formula, system, theory, remark, activation barrier from the adsorbed state [eV], relative energy of the transition state (zero = separated reactants) [eV], "energy barrier of the reverse surface reaction, from adsorbed products [eV]"
hydroxylated α-cristobalite SiO2(101) with 4.9 single silanols per nm², "reaction O-AlMeCl* + NH3 → O-AlCl(NH2)* + CH4 (co-reactant's ligand exchange; following O-H* + AlMe2Cl → O-AlMeCl* + CH4; the grafted Al is bonded to one O and one OH of the surface), 1.63 nm² simulation cell", ωB97M-V//r2SCAN+rVV10, r2SCAN+rVV10 missed its lab check on barriers; the saddle covers only part of the step, 1.47, 0.27, 1.26